Calculated properties

crystal & case & theory & remark & log10 of the rate coefficient for desorption of the gaseous product in s⁻¹ at 250 °C & base-10 logarithm of the reactive sticking coefficient, 250 °C \\
\hline
amorphous SiO₂ surface with an OH density of 4.1 nm⁻² & reaction CH3O3S* + H2O → MeSO3H + OH* at a full inhibitor layer of methanesulfonic acid (bound by MeSO3H + OH* → CH3SO3* + H2O; 3.4 per nm²), 1.45 nm² cell, gas at 10 Pa & transition-state theory on r²SCAN+rVV10 & this method missed its lab check on layers' densities and losses; one patch of a glass that a learned potential made; the slab has a lower form & 11.1 & -7.8 \\